First-principles data

TiMoSiGe [No. 25] by HSE06 → energy of formation -0.3 eV per atom